| Crystal | System | Functional | Remark | Adsorption energy E_ads (negative = exothermic) [eV] |
|---|---|---|---|---|
| (2,4-dimethylpentadienyl)(ethylcyclopentadienyl)ruthenium adsorbed on amorphous SiO2 with 2.1 OSiMe3 and 2.1 OH per nm² | molecular adsorbate, areal density 0.69 nm⁻² | rev-vdW-DF2//r2SCAN+rVV10 | not checked against measurements; distant slab atoms move, so it may depend on the cell's size; one small patch, and a learned potential made the glass; the surface is metastable, as it has a lower form | -0.71 |